[PBEsol] (11-20)-oriented Y2CuAl3 surface (No. 156), 4.4 Å thick layer: electronic DOS in a window of about ±0.2 eV centered on the Fermi energy = 0.892 states/eV per atom
[HSE06] Mg2LaAs2, thin (10-11)-oriented layer, ca. 10 Å thick, in the ordered crystal's own setting, outermost As sites occupied by P: electronic DOS in a window of about ±0.2 eV centered on the Fermi energy = 0.406 states/eV per atom
[r2SCAN+SOC] (100)-oriented MoIr2 surface (No. 62), 9.5 Å thick layer: electronic DOS in a window of about ±0.2 eV centered on the Fermi energy = 0.853 states/eV per atom
[HSE06] Pt3Ni, thin (100)-oriented layer, ~8 Å thick, outermost Ni replaced by W (remark: doubtful: a missing or small moment may come from starting with too little spin, or none): electronic DOS in a window of about ±0.2 eV centered on the Fermi energy = 0.664 states/eV per atom